Calculated properties

CsRbSnCl6 (F-43m) by TPSS => calculated VBM–CBM gap 2.85 eV
tetragonal ordered Cs0.5Rb0.5Cl (P4/mmm) by PW91 => calculated VBM–CBM gap 4.86 eV